DFT results

## Na2O [Fm-3m]
r²SCAN results
r2SCAN Eg w/o SOC: 2.62 eV